the gas-phase protolysis TaHBr4 + H2 → TaH2Br3 + HBr
functional: transition-state theory with Eckart tunneling on CCSD(T)//ωB97X-D3(BJ)
remark: the same calculation in ωB97M-V missed its lab check on rates; its basis overbinds saddles with such heavy atoms, so the barrier is probably too low
log10 of the rate constant in cm³ molecule⁻¹ s⁻¹ (100 °C, high-pressure limit): -29.7
log10 of the rate constant in cm³ molecule⁻¹ s⁻¹ (200 °C, high-pressure limit): -25.9
log10 of the rate constant in cm³ molecule⁻¹ s⁻¹ (300 °C, high-pressure limit): -23.3
log10 of the rate constant in cm³ molecule⁻¹ s⁻¹ (400 °C, high-pressure limit): -21.5

a-In–Ga–Zn–O with cation ratio In:Ga:Zn = 1:3:2, Ga atom (bonded to 4 O; 3.63 Å from the defect) at an O vacancy holding two H (charge 0; as two H on metals; the missing O was bonded to 1 Ga and 3 Zn; nearest metals Zn at 1.7 Å, Zn at 2.0 Å, Ga at 2.3 Å, Zn at 2.9 Å and Ga at 3.2 Å)
functional: DFT-r2SCAN
remark: such values missed their lab check; a learned potential made the glass; the sign means little, as η is near 1
quadrupole coupling C_Q of ⁷¹Ga: -20.4 MHz
field-gradient asymmetry η: 0.99

FE Hf₀.₅Zr₀.₅O₂(111) (Pca2_1) between (111)-oriented platinum plates with no voltage across them, 6 cation planes thick, ordered alloy, fcc Pt strained to fit the film, abrupt single-domain model, polarization counted from cubic fluorite, with 1/2 O removed and 1/2 N added for each outermost cation at its top interface
functional: RPBE on r²SCAN+rVV10 geometries
remark: not checked against measurements; an electrode reconstructed; an energy is sensitive to the k-mesh
energy difference between the polarities (polarized up minus down): -0.09 J/m²

hydroxylated α-Al2O3(0001), with 15.3 bridging OH per nm², band of the bend of OH bonded to two Al (mixed with the Al-O stretch of OH bonded to two Al; the 3rd highest in wavenumber of 3 such; one mode per cell) at the reacting site after the step Ru(chd)(CO)3 → Ru(chd)(CO)2* + CO (chd = 1,3-cyclohexadiene), 1.4 nm² cell
functional: rev-vdW-DF2
remark: not checked against measurements; the product may have lower forms; less sure, as it couples to atoms that were held
infrared intensity (per cell, field normal to the surface): 5.5 km/mol

gas-phase ion-pair formation e⁻ + ScCl₃(py) → ScCl₃⁻ + pyridine⁺ + e⁻, py: pyridine
functional: B2GP-PLYP-D3(BJ)//ωB97X-D3(BJ)
remark: not checked against measurements
thermochemical threshold energy at 0 K: 9.19 eV

C-on-O substitutional defect near the amorphous HfO₂/amorphous In₂O₃ heterointerface, 2.3 Å into the amorphous In2O3 from interface 1
functional: TASK
remark: one site in one model; the glass itself may hold the carrier; includes a wider rearrangement of the stack; a lower state of another sort isn't counted; an unsure charge correction; the same calculation in HSE06 missed its lab check
transition level above valence band of amorphous In2O3 (+6/+4): 1.74 eV

the gas-phase insertion IrCl(CO)3 + SiF2 → Ir(SiClF2)(CO)3
functional: r²SCAN-D4//ωB97X-D3(BJ)
remark: the same calculation in ωB97M-V missed its lab check on transition metals' reaction enthalpies
reaction enthalpy at 298 K: -232.0 kJ/mol

CuAu-I ordered InGaAs2 (P-4m2), S on As's site next to interstitial H, In and Ga in alternate (001) planes (the real alloy is mostly random), charge 0, atom: S with 1 Ga at 2.36 Å and 2 In at 2.57 Å, part of the defect
functional: DFT-r2SCAN
Bader charge of S (ground state): -0.85 e

6-fold site of α-AlF₃(011̄2), reaction Al* + 3 F* + 2 SiH4(g) → Al vacancy + AlH2F(g) + 2 SiH3F(g) at a top Al atom (originally bonded to 6 F), 1.92 nm² cell
functional: rev-vdW-DF2//r²SCAN+rVV10
remark: r2SCAN+rVV10 missed its lab check on which materials etch
overall reaction energy per atom removed: 5.90 eV

Ru_Al substitutional defect at the coincidence-site interface of Al₃Sc(111) and TiN(111), the latter Ti-terminated, one solute atom per 0.87 nm², matched at 1:4 surface cells, rotated by 0°, TiN strained by -3.4% and -3.4%
functional: DFT-r2SCAN
remark: this method missed its lab check; an idealized interface, with no sites tried inside the TiN; the conductor would break within itself first
Rice-Wang change in the work of separation per solute atom (negative if embrittling) (solute on the Al3Sc fracture surface): 0.15 eV
change in the work of separation per area (solute on the Al3Sc fracture surface): 0.03 J/m²

the reaction Ru(cymene)(chd)* → Ru(cyclo[C(CH(CH2)(CH3))CHCHC(CH3)CHCH])(chd)* + H* on Ru(10-15) precovered with 0.6 cymene per nm², 1.69 nm² cell, chd: 1,3-cyclohexadiene, cymene: p-cymene
functional: rev-vdW-DF2
remark: this method missed its lab check on clean surfaces' barriers; an adsorbate's ring lies on the surface, and has nearly left its metal; it may split as it lands; the search may have missed a lower arrangement of the layer
activation barrier from the adsorbed reactant: 0.63 eV

Si(100)-p(2×2) + 10.2 N/nm², adsorbed on the bare buckled-dimer surface, reaction N(g) → N(surface), 1.18 nm² cell
functional: rev-vdW-DF2//r²SCAN+rVV10
remark: r2SCAN+rVV10 missed its lab check on metals; a rebuilt layer, which a real surface needn't reach
mean reaction energy (from zero up to this coverage): -6.54 eV

amorphous In-Ga-Zn oxide (In:Ga:Zn = 1:4:1), O atom (neighbours Ga at 1.83 Å (which has 4 O), Ga at 1.92 Å (5 O), Ga at 1.94 Å (5 O)), defect-free, quenched sample 3, 1 eV broadening, energy scale calibrated to ZnO's measured peak
functional: r²SCAN with half a core hole
remark: such values missed their lab check; a learned potential made the glass
onset of the O K-edge absorption (where the cross-section reaches 0.25 Mb): 532.78 eV
centroid of the O K-edge absorption (over 528 to 548 eV): 539.70 eV
peak energy of the O K-edge absorption (1st of 4 peaks): 534.7 eV
peak energy of the O K-edge absorption (2nd of 4 peaks): 538.1 eV
peak energy of the O K-edge absorption (3rd of 4 peaks): 542.5 eV
peak energy of the O K-edge absorption (4th of 4 peaks): 546.3 eV

hydrogen diffusion along the CSL heterointerface of Cu(111) and Ta-terminated TaN(0001) in the WC structure, matched at 4:3 surface cells, rotated by 30°, TaN strained by -0.6% and -0.6%
functional: DFT-r2SCAN
remark: this method missed its lab check; an idealized interface
migration barrier of the interstitial H (along [-101]): 0.48 eV
migration barrier of the interstitial H (along [1-21]): 0.48 eV

Ni₂Si (Pnma), indium on the silicon site
functional: DFT-r2SCAN
Bader charge of In: 0.52 e
magnetic moment of In: 0 μB
relaxation volume: 9.3 Å³
shortest In-Ni distance: 2.45 Å
shortest In-Si distance: 3.09 Å

PdAl (P2₁3), O at a vacancy of Pd near Pd on Al's site
functional: RPBE + defect scattering theory
remark: not checked against measurements; another form has nearly the same energy
residual resistivity in the dilute limit: 65.0 μΩ cm per at.%